Compound & Space group & Method & Remark & Absorption threshold for vertical transitions at α = 1 μm⁻¹ [eV] & Computed optical absorption onset relative to E_g [eV] & Absorption threshold for vertical transitions at α = 10 μm⁻¹ [eV] & α_direct at λ = 589 nm [per μm] & Ideal solar conversion efficiency of a 0.5 micron thick PV cell without phonon-assisted absorption [%] \\
\hline
C5H3CoN8NaO2 & C2/c & r2SCAN+rVV10 shifted to the HSE06 gap & - & 3.17 & 0.00 & 3.71 & 0.00 & 2.8 \\
CaBeSiO₄ & Cm & r2SCAN shifted to the HSE06 gap & - & 7.21 & 1.14 & 7.78 & 0.00 & 0.0 \\
C₁₃H₁₃ClCuN₂O₃ & P1̄ & r2SCAN+rVV10 shifted to the HSE06 gap & - & 3.81 & 0.61 & 3.92 & 0.00 & 0.5 \\
SnP4O12 & Pbcn & r2SCAN shifted to the HSE06 gap & - & 6.01 & 0.32 & 7.52 & 0.00 & 0.0 \\
LiBiAs₂O₇ & C2 & r2SCAN shifted to the HSE06 gap & - & 4.58 & 0.14 & 4.89 & 0.00 & 0.0 \\
Nd₂O₂(CO₃) & Cmcm & r2SCAN shifted to the HSE06 gap & 4f levels left out & 5.98 & 0.44 & 6.77 & 0.00 & 0.0 \\
C12H7Br2N & P21 & r2SCAN+rVV10 shifted to the HSE06 gap & - & 3.67 & 0.06 & 3.70 & 0.00 & 0.6 \\
ordered K₀.₅Li₀.₅GaBr₄ & R3̄ & r2SCAN+rVV10 shifted to the HSE06 gap & - & 4.77 & 0.01 & 5.15 & 0.00 & 0.0 \\
CsRbUO₄ & I4mm & r2SCAN shifted to the HSE06 gap+SOC & - & 3.83 & 0.64 & 4.43 & 0.00 & 0.4 \\
NaSrCrF₆ & P2₁/c & r2SCAN+U shifted to the HSE06 gap & - & 6.11 & 0.18 & 8.63 & 0.00 & 0.0 \\
CdZn₂S₃ & Cc & r2SCAN shifted to the HSE06 gap & - & 2.85 & 0.03 & 4.02 & 0.00 & 6.3 \\
Rb2KNaI4 & P2/m & r2SCAN shifted to the HSE06 gap+SOC & - & 4.49 & 0.03 & 5.61 & 0.00 & 0.0 \\